Simulation summary

HfTiTe2Se2, sheet by SevenNet-0 (machine-learned potential) -> energy of mixing from HfTiSe4 and HfTiTe4 as such sheets 7.524 meV/atom